Calculated properties

Q: What does PET-MAD-S 1.6+D3(BJ) (machine-learned potential) give for Ga2SeS [P6_3mc]?
A: The bulk modulus K is 36 GPa.

Q: What does PET-OMAD-S (machine-learned potential) give for AlIn7P3Sb5 [P3m1] (under biaxial strain of +1.6% in the (0001) plane)?
A: The atomic volume is 30.9 Å^3/atom.

Task: estimate the PBE+D3(BJ) result for In4TeSe2S [R3m].
Answer: cell parameter a 4.069 Å, lattice constant c 49.72 Å, crystal density 5.428 g/cm3 and average nearest-neighbour interatomic distance 2.679 Å

Task: estimate the AM05 result for L12 Pd3Fe [Pm-3m].
Answer: atomic volume 14.0 Å^3/atom